At the rSCAN level, WN (space group Fm-3m, cubic) shows a density of states within about 0.2 eV of the Fermi level of 0.644 states/eV per atom and a mean Fermi velocity of 8.322 10⁵ m/s.
At the DFT (PBEsol) level, VWN2 (space group P-3m1, trigonal) shows a density of states within about 0.2 eV of the Fermi level of 0.481 states/eV per atom, a mean Fermi velocity of 5.087 10⁵ m/s, a shear modulus (Hill average) of 245.8 GPa, a Young's modulus (Hill average) of 606.8 GPa, an elastic constant C11 of 631.2 GPa and an elastic constant C12 of 249.8 GPa.
At the DFT (PBE) level, ZrSnSe4 (space group P-4m2, tetragonal) shows a density of states within about 0.2 eV of the Fermi level of 0.206 states/eV per atom.
At the r2SCAN meta-GGA level, AuNiBi2 (space group P-3m1) shows a density of states within about 0.2 eV of the Fermi level of 0.453 states/eV per atom and a mean Fermi velocity of 6.397 10⁵ m/s.